{"compound": "C₁₀H₈Br₂Cl₂CuN₂", "space_group": "P2₁/c", "method": "r²SCAN+rVV10", "electron density of states mass [m_e]": 3.6, "effective density of conduction states at 300 K [per cm³]": 1.7e+20, "distance to the next conduction band of its spin [eV]": 0.00, "distance to the conduction bottom of the other spin [eV]": 1.38, "hole mass [m_e]": 35, "hole density of states mass [m_e]": 13}